| compound | space group | theory | long-wavelength birefringence in the independent-particle approximation | long-wavelength refractive index (IPA) |
|---|---|---|---|---|
| K3Sb4O10(BO3) | P-1, No. 2 | r²SCAN with independent particles and HSE06's gap, at long wavelengths | 0.019 | 1.74 |
| double perovskite Cs2CuSbCl6 | - | r²SCAN+rVV10 with independent particles and HSE06's gap, at long wavelengths | 0.000 | 2.25 |
| Ba2HfS4 | I4/mmm, No. 139 | r²SCAN+rVV10 with independent particles and HSE06's gap, at long wavelengths | 0.031 | 2.47 |
| NaCuSe | P63/mmc | r²SCAN+rVV10 with independent particles and HSE06's gap, at long wavelengths | 0.583 | 2.59 |
| SrSbS2F | P21/m, No. 11 | r²SCAN+rVV10 with independent particles and HSE06's gap, at long wavelengths | 0.855 | 2.94 |
| LiGe2N3 | Cmc21, No. 36 | r²SCAN+rVV10 with independent particles and HSE06's gap, at long wavelengths | 0.028 | 2.13 |
| CaTiN2 | Pmmn, No. 59 | r²SCAN+rVV10 with independent particles and HSE06's gap, at long wavelengths | 0.128 | 2.64 |
| SnNbCl7 | Cm | r²SCAN+rVV10 with independent particles and HSE06's gap, at long wavelengths | 0.459 | 2.23 |